Calculated properties

Within r²SCAN, hexagonal WC (space group P-6m2) is found to have an electronic DOS in a window of about ±0.2 eV centered on the Fermi energy of 0.131 states/eV per atom.